Calculated properties

Task: estimate the DFT-PBE result for ordered Sc<sub>0.8</sub>In<sub>0.2</sub>N (C2/m).
Answer: harmonic mean of the directional hole effective masses 0.508 m_0

Q: What does DFT-PBE give for Sn<sub>2</sub>ZrSrBa<sub>2</sub>O<sub>9</sub> (P3m1) (remark: doubtful)?
A: The harmonic mean of the directional hole effective masses is 1.141 m_0.

Q: What does PBEsol+D3(BJ) give for Ga<sub>2</sub>InP<sub>2</sub>As (Imm2)?
A: The harmonic mean of the directional hole effective masses is 0.135 m_0.

Task: estimate the PBE+D3(BJ) result for selenium disulfide (C2).
Answer: harmonic mean of the directional hole effective masses 0.457 m_0